{"formula": "intermetallic Sc8PdCu2", "sg": "C2/m", "xc": "PBEsol", "density of states within about 0.4 eV of the Fermi energy [states/eV per atom]": 0.982}
{"formula": "ZrSe3", "case": "Sb substituting for Se (3-fold site) in a sheet, 16.7% Sb", "xc": "r²SCAN", "remark": "doubtful: the cells may differ in a second way, such as a distortion that only some of them made, so their differences needn't come from the stated change", "density of states within about 0.4 eV of the Fermi energy [states/eV per atom]": 0.235}
{"formula": "intermetallic BaMgAgGa", "sg": "R3m", "case": "neutral Mg on the Ba site, simulation box of 32 atoms", "xc": "HISS", "density of states within about 0.4 eV of the Fermi energy [states/eV per atom]": 0.401}
{"formula": "intermetallic WPd7", "sg": "I4/mmm", "case": "Cu atom occupying a Pd lattice site (next to 8 Pd and 4 W), 14.3% Cu doping", "xc": "rev-vdW-DF2", "density of states within about 0.4 eV of the Fermi energy [states/eV per atom]": 0.953}
{"formula": "As2GaIn5N4", "sg": "Cm", "xc": "r²SCAN", "density of states within about 0.4 eV of the Fermi energy [states/eV per atom]": 0.063}
{"formula": "intermetallic YScIn6", "sg": "P4/mmm", "case": "Pb atom occupying an In lattice site (next to 8 In and 4 Y), 1/24 substitution", "xc": "HSE06", "density of states within about 0.4 eV of the Fermi energy [states/eV per atom]": 0.370}
{"formula": "intermetallic AuCu5Sn3Bi3", "sg": "P3m1", "case": "neutral Sn on the Cu site (site 5 of 5), simulation box of 36 atoms", "xc": "vdW-DF-C09", "density of states within about 0.4 eV of the Fermi energy [states/eV per atom]": 0.376}
{"formula": "C3MoSiTi", "sg": "P3m1", "case": "neutral Ti monovacancy (site 2 of 2), simulation box of 48 atoms", "xc": "HSE06", "density of states within about 0.4 eV of the Fermi energy [states/eV per atom]": 0.171}
{"formula": "zirconium iron silicide ZrFe10Si2", "sg": "C2/m", "case": "Sn atom occupying a Si lattice site, 1/4 substitution", "xc": "r²SCAN", "density of states within about 0.4 eV of the Fermi energy [states/eV per atom]": 0.552, "spin polarization near the Fermi level [%]": -23.58, "total magnetic moment per cell [Bohr magnetons]": 47.9, "maximum site-projected spin moment [Bohr magnetons]": 2.899}
{"formula": "zirconium sulfide Zr2S3", "sg": "R-3", "case": "Hf atom occupying a Zr lattice site (site 2 of 3), 1/16 substitution", "xc": "AM05", "density of states within about 0.4 eV of the Fermi energy [states/eV per atom]": 0.451}
{"formula": "yttrium iridium germanide YIrGe", "sg": "Pnma", "xc": "LDA", "density of states within about 0.4 eV of the Fermi energy [states/eV per atom]": 0.440}
{"formula": "titanium germanide Ti5Ge3", "sg": "P63/mcm", "xc": "PBEsol", "density of states within about 0.4 eV of the Fermi energy [states/eV per atom]": 0.739}